Simulation summary

harmonic transition-state theory on rev-vdW-DF2 gives the reaction Al(CH$_3$)$_2$Cl$_2$* + NiCl* → Al(CH$_3$)Cl$_2$* + Ni(CH$_3$)Cl* on the Al/Ni-terminated NiAl(110) surface (remark: this method missed its lab check on barriers; only an estimate, as no saddle converged) a log10 k$_{fwd}$ (s⁻¹ per site, unit coverages) at 200 °C of 3.8, a log10 k$_{fwd}$ (s⁻¹ per site, unit coverages) at 300 °C of 5.2, a log10 k$_{fwd}$ (s⁻¹ per site, unit coverages) at 400 °C of 6.2 and a log10 of the reverse rate coefficient in s⁻¹ per surface site at 300 °C, for unit coverages of the reacting species of -0.1.